Simulation summary

| crystal | space group | functional | magnetic moment [Bohr magnetons per atom] |
|---|---|---|---|
| CaCu5-type LaNi$_{5}$ | P6/mmm | r²SCAN | 0.30 |